Simulation summary

With PBEsol, we obtain for K4SnGeSe2Te2 (space group Pm) a bulk modulus of 16 GPa.
Calculations on PbS2 (space group I4/mcm) with LC-ωPBE yield a calculated band gap of 5.2 eV.
Calculations on Al4P2AsSb (space group Amm2) with PET-OMat-S+D3(BJ) (machine-learned potential) yield a bulk modulus of 73 GPa.
Calculations on ZrRh2Li (space group P4/mmm) (+3.6% shear strain between [110] and [001]) with TPSS yield a density of states within about 0.2 eV of the Fermi level of 0.456 states/eV per atom, a mean Fermi velocity of 5.050 10⁵ m/s, an energy relative to the unstrained cell of 4.415 meV/atom and a shear stress of 2.628 GPa.
With r²SCAN+SOC, we obtain for Sc8Zr2ZnIn (space group I4/mmm) a density of states within about 0.4 eV of the Fermi level of 1.238 states/eV per atom.
Calculations on Pd3TeS2Se3 (space group P3m1) with r²SCAN+D3(BJ) yield a formation energy of -0.3 eV/atom.
With r²SCAN, we obtain for CuGaW2O6 (space group R3) (under biaxial strain of +0.8% in the (0001) plane) (remark: without LO-TO splitting) a highest zone-center phonon of 665 cm-1.
With r²SCAN+D3(BJ)-ATM, we obtain for KAg3HfSe4 (space group P-43m) a formation energy of -0.8 eV/atom.
With PET-MAD-S 1.6 (machine-learned potential), we obtain for CaMgLaAg (space group F-43m) (remark: without LO-TO splitting) a highest zone-center phonon of 206 cm-1.
Calculations on GeS (germanium(II) sulfide) (space group P2_1/m) with HISS yield a calculated band gap of 1.3 eV. Measurements on GeS (phase not stated) find a band gap of 1.65 eV (direct).
Calculations on B20 nickel monosilicide with LDA yield a density of states within about 0.2 eV of the Fermi level of 0.321 states/eV per atom.
With HSE06, we obtain for SiGe3O8 (space group P-4) (under biaxial strain of -1.2% in the (001) plane) a lowest optical phonon at the zone centre (negative if imaginary) of 41.79 cm⁻¹.